[PBE+D4] Li2Br3 (space group R-3c): density of states within about 0.2 eV of the Fermi level = 1.035 states/eV per atom